When trigonal Sn4TeS7 [#156] is calculated with GW (G0W0 from r2SCAN), the calculated direct gap E_g,dir is 1.738 eV.

When Ca3NiMnO6 [R-3c] (-3.6% biaxial strain in the (11-20) plane, other dimensions held) is calculated with MACE-MPA-0 (machine-learned potential) (remark: not the ground state), the E_strain is 30.70 meV atom⁻¹ and the mean biaxial stress (tension positive) is -12.73 GPa.

We ran optPBE-vdW on Zn5SeTe4 [I-4] and found that its photon energy at which the absorption coefficient reaches 10 μm⁻¹ is 2.269 eV, its reflectivity at 589 nm is 31.98 %, its refractive index n (λ = 589 nm) is 3.570, its absorption index k at 589 nm is 0.333, its refractive index n (λ = 193 nm) is 1.364 and its absorption index k at 193 nm is 2.331.

We ran r2SCAN on monoclinic AgCuSbO3 [#7] (under 10 GPa pressure) (remark: doubtful) and found that its m_h* (harmonic average over directions) is 2.491 m_e.